Calculated properties

| Compound | Symmetry | Method | Magnetization M [μ_B/atom] |
|---|---|---|---|
| BaZn2Bi2 | Pnma | r²SCAN | 0.0 |
| Rb2AlCrO4 | C2 | GGA-PBE | 0.4 |
| Pu2Pt3Si5 | Ibam | r²SCAN | 0.0 |
| U4ON3 | R-3m | r²SCAN | 0.0 |
| Li4Ti3O8 | F222 | r²SCAN | 0.0 |
| NbIBr2Cl | Immm | r2SCAN+rVV10 | 0.0 |
| Mn4Rh3Te4 | P-43m | r2SCAN+rVV10 | 1.6 |
| RbCuHgS2 | Cccm | r2SCAN+rVV10 | 0.0 |
| MnNb2O6 (manganese(II) niobate) | R3 | GGA-PBE | 0.0 |
| Rb2CoPtF6 | Fm-3m | r2SCAN+U | 0.1 |
| RbFe2Cl2F5 | I4/mmm | r2SCAN+rVV10 | 0.0 |
| NiCu2Zn | I-4m2 | r²SCAN | 0.0 |
| Cs2Cr3ThO12 | R3 | r²SCAN | 0.0 |
| KBiF4 | P2_1 | PBE0 | 0.0 |
| CsCl-type TiRh | - | GGA-PBE | 0.0 |
| AgBi2VO6 | Cm | r²SCAN | 0.0 |